Calculated properties

The etch step *NbF2 + *F → NbF3(g) (the Nb is an adatom, and takes F from the terrace) on Nb(110) at a terrace loading of 3.3 F/nm² (1.23 nm² surface cell) was studied in RPBE//r²SCAN+rVV10 (remark: not checked against measurements), where its reaction energy to the adsorbed products, before desorption equals 0.47 eV.